Calculated properties

r2SCAN+U run on CrNbVO6 (Pna21) (remark: the magnetic order is undecided) finished: net magnetic moment μ = 0.0 μB/atom